First-principles data

Pb2FeNbO6 (P4/mmm), +1.6% uniaxial strain along [001]
functional: GGA-PBEsol
magnetic moment: 0.4 Bohr magnetons per atom

ordered Mg0.2Zn0.8O (C2/m), [001] axis strained by +2.25%, remaining dimensions unchanged
functional: GGA-PBEsol
me*: 0.21 m₀